monoclinic NbO$_6$SnYb$_2$ (C2/m, #12) by r²SCAN -> magnetization 0.082 T, P(E$_F$) -100 %